Simulation summary

With MACE-MPA-0+D3(BJ) (machine-learned potential), we obtain for trigonal Cd2AsBr (P3m1) ((0001) biaxial strain, ε = +1%) a volume of 31.4 Å³/atom.
Calculations on rhombohedral Ti3NO3 (R-3m) with DFT (LDA) yield a volume of 10.4 Å³/atom.
With HSEsol, we obtain for Sr2HfPbO6 (P4/mmm) (on the lattice of Sr2HfTiO6) a theoretical direct gap Eg,dir of 3.986 eV.
With PET-MAD-S 1.6 (machine-learned potential), we obtain for tetragonal LiNaB2O4 (I-4) a volume of 7.9 Å³/atom.